First-principles data

## polar orthorhombic (Pca21) HfO2 with Al on 6.25% of the cation sites and Ta on 6.25% of the cation sites, clamped to the polar phase's (001) plane at +2% biaxial strain, in its own lowest orientation, one quasi-random Hf28Al2Ta2O64 cell
HSE06 on r2SCAN+rVV10 geometries results
remark: not checked against measurements
energy relative to the monoclinic film: 77.0 meV per formula unit

## antipolar Pbca phase of ZrO2 with La substituted on 6.25% of the cation sites and 1.56% of the O sites vacant for charge compensation, epitaxial constraint: polar phase (111), biaxial strain +3%, orientation of lowest energy for this phase, 1 SQS, Zr30La2O63
HSE06 on r2SCAN+rVV10 geometries results
remark: not checked against measurements
energy relative to the monoclinic film: 33.9 meV per formula unit